Computed values

DFT-r2SCAN gives a vanadium substitutional on Mo in FeMoO6Sr2 in I4/m, tetragonal (1 in 4) a lattice parameter along the a axis of 5.535 Å, a length of lattice vector c of 7.896 Å, a mean dopant-site bond length (CN = 6) of 1.913 Å and a change in cell volume per atom of -1.264 %.
DFT-PBEsol gives the Si_As defect in ordered AlP0.5As0.5 in P-6m2, hexagonal (1 in 9) a substitution energy of 1.25 eV.
vdW-DF3-opt2 predicts that CdCsF5K2 in Immm, orthorhombic (remark: doubtful: it includes the strain energy of another functional's geometry) has a heat of formation of -2.68 eV/atom.
DFT-PBEsol predicts that Co2In3 in P-3m1, trigonal has a volume per atom of 17.1 Å^3/atom.